{"compound": "intralayer W interstitial in freestanding monolayer 2H-WSe2 under 2% biaxial compressive strain", "method": "rev-vdW-DF2", "remark": "the same atoms are lower as another defect; such values missed their lab check", "charge-state transition level (2+/1+) referenced to the VBM [eV]": -0.48, "charge-state transition level (2+/1+) under the CBM [eV]": 2.03, "absolute (+2/+1) transition level (vacuum level = 0) [eV]": -5.72, "charge-state transition level (1+/0) referenced to the VBM [eV]": 0.00, "donor ionization energy (1+/0) [eV]": 1.55, "absolute (+1/0) transition level (vacuum level = 0) [eV]": -5.24}
{"compound": "3C-SiC", "space_group": "F-43m", "system": "interstitial Cl", "method": "DD-RSH-CAM", "remark": "a lower state may be missing; this method missed its lab check", "charge-state transition level (1+/0) referenced to the VBM [eV]": 2.25, "donor ionization energy (1+/0) [eV]": 0.19}
{"compound": "β-Si3N4", "space_group": "P63/m", "system": "Al on Si's site next to interstitial H, in its lowest form at each charge", "method": "DD-r²SCAN", "remark": "the pair may not be bound; not checked against measurements", "charge-state transition level (0/2-) referenced to the VBM [eV]": 4.61, "pressure coefficient of the (0/-2) charge transition level with respect to the valence band edge [meV/GPa]": 9, "pressure coefficient of EC − ε(0/-2) [meV/GPa]": 5}
{"compound": "ZnInGaO4", "space_group": "R3m, rhombohedral", "system": "Rh-on-In substitution", "method": "r²SCAN with HSE06 band edges", "remark": "less sure for a partly filled d or f shell; the host's gap may be too narrow", "charge-state transition level (2+/1+) referenced to the VBM [eV]": 0.55, "charge-state transition level (2+/1+) under the CBM [eV]": 2.48, "charge-state transition level (1+/0) referenced to the VBM [eV]": 1.37, "donor ionization energy (1+/0) [eV]": 1.66}
{"compound": "hexagonal GaN", "system": "Cr at an interstitial site", "method": "HSE06 hybrid DFT", "remark": "a lower state may be missing; less sure for a partly filled d or f shell; the host's gap may be too narrow; this method missed its lab check", "charge-state transition level (3+/2+) referenced to the VBM [eV]": 1.37, "charge-state transition level (3+/2+) under the CBM [eV]": 1.85, "charge-state transition level (2+/1+) referenced to the VBM [eV]": 2.43, "charge-state transition level (2+/1+) under the CBM [eV]": 0.79, "charge-state transition level (1+/0) referenced to the VBM [eV]": 3.03, "donor ionization energy (1+/0) [eV]": 0.19}
{"compound": "gamma-InSe", "space_group": "R3m, rhombohedral", "system": "Na at an interstitial site", "method": "r²SCAN+rVV10 with HSE06 band edges + a hydrogenic model with r²SCAN's band mass", "remark": "a lower state may be missing", "charge-state transition level (1+/0) referenced to the VBM [eV]": 1.14, "donor ionization energy (1+/0) [eV]": 0.02}
{"compound": "C substitutional at the Se site of freestanding single-layer 1T-PtSe2", "method": "r²SCAN+rVV10", "remark": "such values missed their lab check", "charge-state transition level (1+/0) referenced to the VBM [eV]": -0.23, "donor ionization energy (1+/0) [eV]": 1.80, "absolute (+1/0) transition level (vacuum level = 0) [eV]": -6.18, "acceptor ionization energy (0/1-) [eV]": 1.70, "charge-state transition level (0/1-) under the CBM [eV]": -0.13, "absolute (0/-1) transition level (vacuum level = 0) [eV]": -4.25}
{"compound": "h-BN", "space_group": "P6_3/mmc, hexagonal", "system": "Ti at an interstitial site", "method": "HSE06 hybrid DFT", "remark": "a lower state may be missing; less sure for a partly filled d or f shell; the host's gap may be too narrow; this method missed its lab check", "charge-state transition level (2+/1+) referenced to the VBM [eV]": 1.62, "charge-state transition level (2+/1+) under the CBM [eV]": 3.90, "charge-state transition level (1+/0) referenced to the VBM [eV]": 3.95, "donor ionization energy (1+/0) [eV]": 1.56, "acceptor ionization energy (0/1-) [eV]": 4.80, "charge-state transition level (0/1-) under the CBM [eV]": 0.71}
{"compound": "Cu substitutional at the Sn site of freestanding single-layer 1T-SnS2", "method": "dielectric-dependent range-separated hybrid r²SCAN", "remark": "the same atoms are lower as another defect; such values missed their lab check", "charge-state transition level (1+/0) referenced to the VBM [eV]": 1.55, "donor ionization energy (1+/0) [eV]": 2.04, "absolute (+1/0) transition level (vacuum level = 0) [eV]": -6.48}
{"compound": "vanadium on Mo's site beside O on S's site in free-standing monolayer 2H-MoS2", "method": "r²SCAN+rVV10 + spin-orbit coupling", "remark": "such values missed their lab check", "charge-state transition level (1+/0) referenced to the VBM [eV]": -0.26, "donor ionization energy (1+/0) [eV]": 1.99, "absolute (+1/0) transition level (vacuum level = 0) [eV]": -6.38, "acceptor ionization energy (0/1-) [eV]": 0.67, "charge-state transition level (0/1-) under the CBM [eV]": 1.06, "absolute (0/-1) transition level (vacuum level = 0) [eV]": -5.45}
{"compound": "2H-MoSe2", "system": "La-on-Mo substitution", "method": "r²SCAN+rVV10 with HSE06 band edges", "remark": "the carriers may be the host's own; less sure for a partly filled d or f shell; this method missed its lab check", "charge-state transition level (1-/2-) referenced to the VBM [eV]": 0.79, "charge-state transition level (1-/2-) under the CBM [eV]": 0.60}
{"compound": "rutile SnO2", "space_group": "P42/mnm", "system": "Li on Sn's site", "method": "HSE06 hybrid DFT", "remark": "the host's gap may be too narrow", "charge-state transition level (1-/2-) referenced to the VBM [eV]": 1.54, "charge-state transition level (1-/2-) under the CBM [eV]": 1.32, "charge-state transition level (2-/3-) referenced to the VBM [eV]": 1.85, "charge-state transition level (2-/3-) under the CBM [eV]": 1.01}